First-principles data

According to r²SCAN, tetragonal Ag3Zn4 in I4/mmm, No. 139 has an electronic DOS at the Fermi energy of 0.24 per eV per atom.

According to r²SCAN+rVV10, tetragonal La2YFeBi in P4/mmm, No. 123 has a formation energy of -0.37 eV per atom.

According to r²SCAN, orthorhombic VCo2Pt6 in Fmmm, No. 69 (remark: metallic, and in good metals electrons carry most of the heat) has a B/G of 2.38, a longitudinal wave velocity of 4.63 km s⁻¹, a S-wave velocity VS of 2.41 km s⁻¹, an average acoustic velocity of 2.69 km s⁻¹, a ΘD of 331 K and a theoretical minimum κL of 0.90 W m-1 K-1.

At the r²SCAN level, tetragonal CaY2Pt2 in P4/mbm, No. 127 shows an unscreened Drude plasma frequency ħω_p of 3.39 eV, a smallest eigenvalue of the unscreened plasma frequency tensor of 3.32 eV, a lowest plasmon energy of 11.00 eV, a localised surface plasmon Q factor (−ε1/ε2) for 633 nm light of 0.47, an absorptance averaged over the solar spectrum in the opaque limit of 43 % and a T_lum (film thickness 10 nm) of 39 %.

According to r²SCAN, trigonal Tl2Pt3SnS6 in P-3m1, No. 164 has a me* of 0.41 m₀.

According to r²SCAN, V2FeNi in P4/mmm has a formation energy of -0.05 eV per atom.

At the r²SCAN level, monoclinic RuCuZn4 in C2/m, No. 12 shows a bulk elastic modulus of 146 GPa.

At the r²SCAN shifted to the HSE06 gap level, triclinic Cs2Mo2O5(HAsO4)2·H2O in P-1, No. 2 shows a long-wavelength index of refraction of 1.78, a high-frequency dielectric constant of 3.15, an index of refraction at 589 nm of 1.81, a birefringence Δn at long wavelengths of 0.099, a birefringence (λ = 589 nm) of 0.109 and a reciprocal dispersive power of 32.